Simulation summary

[r2SCAN] V4Ga2CN (P-3m1): modulus of rigidity = 125 GPa, Young's modulus E = 309 GPa, Poisson's ratio (μ) = 0.23, mass density = 6.59 g/cc, K = 191 GPa, universal elastic anisotropy (A_U) = 0.31
[r2SCAN+rVV10] TlSe-type InGaSe2 (I4/mcm, #140): volume-specific absorption cross-section σ_abs/V of a small sphere in H₂O (400–700 nm) = 8.2 μm²/μm³, volume-specific absorption cross-section σ_abs/V of a small sphere in H₂O (700–1350 nm) = 4.3 μm²/μm³
[r2SCAN] BaIn4Sn2 (P4_2/mnm, #136): ΔH_f = -0.28 eV per atom
[r2SCAN] SrLa2Ag2Al7 (R-3m): CIELAB lightness L* = 83, CIE a* = -1, yellowness (b*) = 1, C* (CIELAB color) = 2
[r2SCAN] Cu3Zn4 (P63/m): Drude plasma energy ħΩ_p = 8.18 eV, RMS Fermi velocity = 11.1 ×10⁵ m/s, ρ_0λ product = 8.53 ×10⁻¹⁶ Ω m², ω_p,min = 7.65 eV, largest principal plasma frequency = 9.14 eV, figure of merit ρλ along the optimal transport axis = 7.27 ×10⁻¹⁶ Ω m²
[r2SCAN+rVV10] KTlBaCl6 (P-31c, #163): V_zz(Ba) = 7.40 ×10²¹ V/m², asymmetry parameter of the electric field gradient at Ba = 0.00, size of the Ba NMR quadrupolar coupling C_Q = 42.2 MHz, highest zero-field quadrupole resonance frequency of the Ba nuclei = 21.1 MHz, V_zz(Cl) = 12.7 ×10²¹ V/m², asymmetry parameter of the electric field gradient at Cl = 0.29
[r2SCAN] Ir5BeGa4 (P4/mmm, #123): average Bader volume of Ir = 18.5 Å^3, average Bader volume of Be = 2.1 Å^3, average Bader volume of Ga = 9.5 Å^3
[r2SCAN] RhCuAgZn (F-43m, #216): number of 4d electrons per rhodium atom in filled states = 8.8, occupied Rh 4d band centre relative to E_F = -2.01 eV, number of 3d electrons per copper atom in filled states = 9.8, occupied Cu 3d band centre relative to E_F = -2.52 eV, number of 4d electrons per silver atom in filled states = 9.8, occupied Ag 4d band centre relative to E_F = -5.34 eV